Calculated properties

an optimally tuned hybrid with spin-orbit coupling run on tetragonal KRb₂Cs₂F₅ [P4₂/m] finished: calculated energy band gap = 10.1 eV
HSE run on monoclinic PtSi₄P₂ [Cm] finished: calculated energy band gap = 1.3 eV
GGA-PBE run on τ-manganese aluminum finished: calculated energy band gap = 0.0 eV
r²SCAN run on hexagonal Al₃V₅N [P6₃/mcm] finished: calculated energy band gap = 0.0 eV